With MACE-MPA-0 (machine-learned potential), we obtain for Al$_{6}$N$_{5}$As in P31m a G$_{VRH}$ of 82.53 GPa, an E$_{Hill}$ of 212.9 GPa, a C11 of 288.7 GPa, a C12 of 132.0 GPa, a C13 of 94.49 GPa and a C33 of 302.2 GPa.
With r2SCAN meta-GGA, we obtain for nickel substituting for copper (Ni$_\text{Cu}$) in SrCu$_{2}$O$_{4}$ in I4$_{1}$/a (1-in-8 replacement) a substitution energy of -0.71 eV.